Calculated properties

[r2SCAN] Lu₂Mn₃Si in No. 166: formation enthalpy = -0.33 eV per atom
[r2SCAN+rVV10] As in P-3m1: formation enthalpy = 0.01 eV per atom; vs observed: As (γ, yellow, cubic): formation enthalpy 3.5 kcal/mol, or 0.152 eV/atom (298 K)
[r2SCAN] In₃Ti₂N₅ in No. 143: formation enthalpy = -0.78 eV per atom
[r2SCAN] LaCo₂Ni₃ in No. 51: formation enthalpy = -0.08 eV per atom
[r2SCAN] LiBe₄As₃ in No. 160: formation enthalpy = -0.22 eV per atom
[r2SCAN+rVV10] Mn₃RuGaSb₅ in No. 160: formation enthalpy = -0.14 eV per atom
[r2SCAN+U] Ru₂VO₅ in No. 63: formation enthalpy = -1.45 eV per atom
[r2SCAN+rVV10] NaZnBi₆ in No. 11: formation enthalpy = -0.07 eV per atom
[r2SCAN] Ru₃O₄ in No. 14: formation enthalpy = -0.93 eV per atom
[HSE06] Mg3BeO4 in Cmc21: formation enthalpy = -2.76 eV per atom
[r2SCAN+rVV10] Ti₂AuZnSb₃ in No. 5: formation enthalpy = -0.37 eV per atom
[r2SCAN+rVV10] Mn₂SiTe₄ in No. 49: formation enthalpy = -0.34 eV per atom